- monoclinic AgAsO2 (space group No. 5), (0 0 1) facet, 6.3 Å film: GGA-PBEsol electron affinity 2.94 eV
- InLiO (space group P4/mmm), under -1.5% of biaxial strain in the (001) plane (on the ordered crystal's own axes): DFT-LDA density of states within about 0.4 eV of the Fermi level 0.165 states/eV per atom
- wurtzite MgO (space group No. 186), (10-10) facet, 11.4 Å film: HSE03 ionization potential 6.38 eV [lab value: MgO (Fm-3m): ionisation energy 9.1 eV (UPS)]
- TiS3, neutral S vacancy defect (Vac_S) (3-fold site) in a sheet, 32-atom cell, S-rich: DFT-LDA defect formation energy 0.69 eV
- NiWO4 (space group P2/c), (001) surface, 4.9 Å film: PBE+U net moment 0.33 μB per atom
- CoNiSi4, (11-20) slab, about 9 Å thick ({110} on the underlying cubic axes), with Ir for the outermost Co: GGA-PBEsol computed band gap 0.00 eV
- orthorhombic TiPtSi (space group No. 62), (0 1 0) facet, 3.8 Å film: r²SCAN computed band gap 0.00 eV
- tetragonal LaPd2Sb2 (space group No. 129), Ge on the Sb site (Ge_Sb) (5-fold site), 6.25% Ge: r²SCAN lattice constant a 4.673 Å, lattice constant c 10.43 Å, mean distance from the doped site to its 5 nearest neighbours 2.502 Å, change in volume per atom -0.874 %
- trigonal Sn2Si4C5Ge (space group No. 156): r²SCAN density of states within about 0.4 eV of the Fermi level 0.111 states/eV per atom
- hexagonal TiReSi (space group No. 189), (10-10) facet, 7.8 Å film: GGA-PBE density of states within about 0.2 eV of the Fermi level 0.761 states/eV per atom
- Mo4GaSe4S4 (space group Cm): GGA-PBEsol largest spin moment on one atom 0.143 μB
- trigonal TaInS2 (space group No. 156), O on the S site (O_S), 1 in 18: GGA-PBE density of states within about 0.4 eV of the Fermi level 0.356 states/eV per atom